crystal, case, theory, remark, valence band maximum of the slab's upper half relative to vacuum [eV], "lowest unoccupied state in the upper half of the slab, referenced to the vacuum level [eV]"
"a rearranged form of fluorinated monoclinic ZrO2(-111), with F, after replacing 1.5 O per nm² by 2 F each", 1.33 nm² cell, r2SCAN+rVV10, "a rebuilt layer, which a real surface needn't reach", -8.96, -4.14
clean AlN(10-10) surface after uptake of 2.2 H atoms/nm², 0.93 nm² slab cell, r2SCAN+rVV10, -, -5.93, -2.57
"fluorinated wurtzite ZnO(0001), with 5.6 bridging F per nm²", 1.08 nm² slab cell, HSE06//r2SCAN+rVV10, the polar slab has an unscreened field, -7.66, -4.72
initially bare (110)-oriented rutile SnO2 after a surface uptake of 7.0 × 10¹⁴ HCl/cm², 1.29 nm² slab cell, r2SCAN+rVV10, "a rebuilt layer, which a real surface needn't reach; sensitive to the slab's thickness", -7.44, -5.91
"a rearranged form of hydroxylated hexagonal La2O3(0001), with OH, after replacing 2.5 OH per nm² by F", 1.20 nm² cell, HSE06//r2SCAN+rVV10, -, -5.21, -0.69
"initially bare InP(110), after adsorbing 8.2 HF per nm²", 1.47 nm² cell, HSE06//r2SCAN+rVV10, "a rebuilt layer, which a real surface needn't reach; r2SCAN+rVV10 missed its lab check on level shifts", -6.50, -4.14
"a rearranged form of bare β-Ga2O3(010), after replacing 10.2 O per nm² by 2 F each", 1.37 nm² cell, HSE06//r2SCAN+rVV10, "a rebuilt layer, which a real surface needn't reach", -10.13, -4.49
"bare Si(100), with buckled dimers (p(2×2))", 1.18 nm² cell, r2SCAN+rVV10, -, -5.34, -4.99
rearranged variant of OH/a-Al2O3 after 0.9 F-for-OH substitutions per nm², 1.11 nm² slab cell, HSE06//r2SCAN+rVV10, one patch of a glass that a learned potential made, -6.89, -1.60
formerly bare MgO(100) after exchanging 2.8 O per nm² for F at 2 F per O, 1.41 nm² slab cell, HSE06//r2SCAN+rVV10, "a rebuilt layer, which a real surface needn't reach", -7.13, -1.45
"Si0.5Ge0.5(100), with OH on each dimer's Si and H on its Ge, on alternate sides of the row, after replacing 2.4 OH per nm² by F", 1.23 nm² slab cell, r2SCAN+rVV10, one random arrangement of the alloy; this method missed its lab check on level shifts, -5.39, -4.06
"hydroxylated bixbyite Y2O3(111), with 3.1 bridging OH per nm²", 1.94 nm² slab cell, r2SCAN+rVV10, -, -5.11, -1.26